First-principles data

| Crystal | Space group | System | experimental value | Theory | Remark | Result |
|---|---|---|---|---|---|---|
| ScAlO3 | P4/mbm | - | ScAlO3 (perovskite, Pnma): shear modulus 140 GPa (isotropic aggregate) | PBE | - | harmonic average of the effective mass of holes over crystal directions 0.690 m0; Hill shear modulus 119.8 GPa; VRH Young's modulus 299.3 GPa; relative energy E_rel (reference: R-3c structure) 139.4 meV atom⁻¹; Poisson's ratio from the Hill-averaged bulk and shear moduli 0.249 |
| Ca3BN2Br3 | R32 | +1% biaxial strain in the (0001) plane | - | r2SCAN | - | harmonic average of the effective mass of holes over crystal directions 3.234 m0; strain energy 0.679 meV atom⁻¹; mean in-plane stress σ∥ (positive = tensile) 0.508 GPa |
| ordered PbZr0.5Ti0.5O3 | P4/mmm | - | - | PBE | - | harmonic average of the effective mass of holes over crystal directions 0.420 m0 |
| ordered Rb0.5Na0.5PbCl3 | P4/mmm | at 1.5 GPa | - | LDA | - | harmonic average of the effective mass of holes over crystal directions 0.114 m0 |
| CaIn2Se4 | I-42m | - | - | PBE | - | harmonic average of the effective mass of holes over crystal directions 1.487 m0 |
| ordered Mg0.5Cd0.5Ge0.5Si0.5O3 | R3 | +3% biaxial strain in the (0001) plane | - | PBEsol | - | harmonic average of the effective mass of holes over crystal directions 2.097 m0; strain energy 23.87 meV atom⁻¹; mean in-plane stress σ∥ (positive = tensile) 12.46 GPa |
| AlPO4 | I-4 | -1.5% biaxial strain in the (001) plane | - | optB88-vdW | - | harmonic average of the effective mass of holes over crystal directions 5.503 m0 |
| PbSnO3 | C2/m | - | - | PBEsol | - | harmonic average of the effective mass of holes over crystal directions 1.164 m0 |
| CdMnTe2 | Cm | +1.5% biaxial strain in the (001) plane | - | LDA | doubtful | harmonic average of the effective mass of holes over crystal directions 0.367 m0 |
| GeSc2SeTe3 | Imm2 | +4.5% biaxial strain in the (100) plane | - | PBE | - | harmonic average of the effective mass of holes over crystal directions 0.263 m0; strain energy 30.30 meV atom⁻¹; mean in-plane stress σ∥ (positive = tensile) 3.243 GPa |
| Cu2ZnHfS4 | I-4 | -1% uniaxial strain along [110] | - | PBE | doubtful | harmonic average of the effective mass of holes over crystal directions 0.786 m0 |
| Pb3SnO4 | Pm | -1% biaxial strain in the (001) plane | - | rev-vdW-DF2 | doubtful | harmonic average of the effective mass of holes over crystal directions 2.379 m0 |
| ordered Sn0.1Si0.4Ge0.5 | I-4 | +2% uniaxial strain along [100], other dimensions held | - | PBEsol | - | harmonic average of the effective mass of holes over crystal directions 0.122 m0; strain energy 3.591 meV atom⁻¹; uniaxial normal stress (compression negative) 2.578 GPa |
| In3AlB2N6 | Cm | at 2.5 GPa | - | PBEsol | - | harmonic average of the effective mass of holes over crystal directions 0.413 m0 |
| CsInOS | Pmm2 | - | - | PW91 | - | harmonic average of the effective mass of holes over crystal directions 1.206 m0 |
| ordered K0.5Na0.5MgAs | P4mm | +3% biaxial strain in the (100) plane | - | LDA | doubtful | harmonic average of the effective mass of holes over crystal directions 0.228 m0 |
| MgB2Br8 | P-3m1 | - | - | PBE+D3(BJ) | doubtful | harmonic average of the effective mass of holes over crystal directions 2.423 m0 |
| Al2Te3 | R3 | - | - | BLYP | doubtful | harmonic average of the effective mass of holes over crystal directions 0.500 m0 |
| ordered Mg0.75Zn0.25Se | Cmmm | - | - | PBE | doubtful | harmonic average of the effective mass of holes over crystal directions 0.581 m0 |
| ordered W0.25Mo0.75S2 | Pmm2 | - | - | PBE | - | harmonic average of the effective mass of holes over crystal directions 0.760 m0 |
| YNbO4 | P21 | - | - | r2SCAN | doubtful | harmonic average of the effective mass of holes over crystal directions 2.007 m0 |
| YTaO4 | P2_1 | -2% biaxial strain in the (001) plane | - | revPBE | - | harmonic average of the effective mass of holes over crystal directions 1.742 m0 |
| LiAlO2 | P41212 | +1.6% biaxial strain in the (001) plane | - | PBE | - | harmonic average of the effective mass of holes over crystal directions 2.598 m0; strain energy 2.413 meV atom⁻¹; mean in-plane stress σ∥ (positive = tensile) 2.197 GPa |
| Sr2PbO4 | Pbam | - | - | RPBE | doubtful | harmonic average of the effective mass of holes over crystal directions 3.144 m0 |